First-principles data

Mg3CdTe4 in P-4m2 (temperature: 600, bands: hse06, carriers: electrons, doping: 19) was studied in perturbation theory (r2SCAN), where its electronic permittivity, as AMSET was given it equals 5.5.

wurtz-stannite Li2CdSnS4 was studied in perturbation theory (r2SCAN), where its electronic permittivity, as AMSET was given it equals 4.6.

Within perturbation theory (r2SCAN), NaInS2 in I-42d is found to have an electronic permittivity, as AMSET was given it of 4.3.

Within perturbation theory (r2SCAN+U), Ba2ZnWO6 in Fm-3m is found to have an electronic permittivity, as AMSET was given it of 4.5.

Within perturbation theory (r2SCAN), Y2ScN3 in P-3m1 is found to have an electronic permittivity, as AMSET was given it of 9.9.

Within perturbation theory (r2SCAN), monoclinic perovskite BiScO3 is found to have an electronic permittivity, as AMSET was given it of 5.3.

Within perturbation theory (r2SCAN), MgIn2GeN4 in Pmn21 (temperature: 300, bands: hse06, carriers: holes, doping: 19) is found to have an electronic permittivity, as AMSET was given it of 5.8.

Mg2HgTe3 in Cc was studied in perturbation theory (r2SCAN), where its electronic permittivity, as AMSET was given it equals 6.6.

AsSe2 in P2_1 (temperature: 600, bands: hse06, carriers: holes, doping: 19) was studied in perturbation theory (r2SCAN), where its electronic permittivity, as AMSET was given it equals 10.2.

Within perturbation theory (r2SCAN), BiAl2Se4 in P4/nnc is found to have an electronic permittivity, as AMSET was given it of 7.0.

Within perturbation theory (r2SCAN), AgGaSeS in Cc is found to have an electronic permittivity, as AMSET was given it of 6.9.

CuAu-ordered CuGaS2 in P-4m2 was studied in perturbation theory (r2SCAN), where its electronic permittivity, as AMSET was given it equals 7.4.

Cu2InAlSe3S in P1 was studied in perturbation theory (r2SCAN), where its electronic permittivity, as AMSET was given it equals 8.1.

Within perturbation theory (r2SCAN), LaBiO4 in C2/c is found to have an electronic permittivity, as AMSET was given it of 5.0.

Mg2CdSeS2 in Cmc2_1 was studied in perturbation theory (r2SCAN), where its electronic permittivity, as AMSET was given it equals 4.5.

Within perturbation theory (r2SCAN), Ac3InS6 in Cmc2_1 is found to have an electronic permittivity, as AMSET was given it of 5.2.

Within perturbation theory (r2SCAN), MgBe2Se3 in Cc is found to have an electronic permittivity, as AMSET was given it of 5.2.

BiZn2VO6 in P-1 was studied in perturbation theory (r2SCAN), where its electronic permittivity, as AMSET was given it equals 4.6.

Within perturbation theory (r2SCAN), ZnGa2GeN4 in Pmn2_1 (temperature: 600, bands: hse06, carriers: holes, doping: 19) is found to have an electronic permittivity, as AMSET was given it of 5.5.

B1 RbBr was studied in perturbation theory (r2SCAN), where its electronic permittivity, as AMSET was given it equals 2.4.

Ag2CdSiS4 in I-42m was studied in perturbation theory (r2SCAN), where its electronic permittivity, as AMSET was given it equals 5.9.

Within perturbation theory (r2SCAN), chalcopyrite BeSnAs2 in I-42d (temperature: 900, bands: hse06, carriers: holes, doping: 19) is found to have an electronic permittivity, as AMSET was given it of 11.5.

Cu2ZnGeTeS3 in Cm was studied in perturbation theory (r2SCAN), where its electronic permittivity, as AMSET was given it equals 9.7.

Within perturbation theory (r2SCAN), beta-GaSe is found to have an electronic permittivity, as AMSET was given it of 6.8.